Calculated properties

Compound & Space group & System & Functional & Remark & Result \\
\hline
indium(I) sulfide & P31m & (10$\bar{1}$0) face, d$_{slab}$ = 17.1 Å & HSE06 hybrid DFT & - & ionisation energy 4.20 eV \\
Ag$_{5}$In & R3m & substitutional Mg impurity at the In site (Mg$_\text{In}$), 1 in every 4 substituted & r2SCAN meta-GGA & doubtful & substitution energy E$_{sub}$ -0.62 eV \\
Ta$_{3}$Mo & I4/mmm & (100) face, d$_{slab}$ = 6.9 Å & DFT (PBEsol) & - & surface energy 2.79 J/m2 \\
Pd$_{2}$AuZn$_{6}$ & P$\bar{6}$2m & - & BLYP & - & average DOS within approximately ±0.4 eV of the Fermi level 0.328 states/eV per atom \\
fluorite-type platinum dialuminide & Fm$\bar{3}$m & substitutional Si impurity at the Pt site (Si$_\text{Pt}$), 1 in every 8 substituted & r2SCAN meta-GGA & - & average DOS within approximately ±0.4 eV of the Fermi level 0.317 states/eV per atom \\
Ti$_{3}$MoC$_{3}$ & Cmcm & - & r2SCAN meta-GGA & - & cell volume per atom 11.3 Å³ per atom \\
PdAg3 & P63/mmc & neutral Pd-on-Ag antisite, 24-atom cell & r2SCAN meta-GGA & - & mean outward relaxation of the nearest neighbours around the defect -0.014 Å; largest displacement magnitude among host-lattice atoms 0.027 Å \\
Pt5Ni3Cu8 & C2/m & - & DFT (PBEsol) & - & average DOS within approximately ±0.4 eV of the Fermi level 0.783 states/eV per atom \\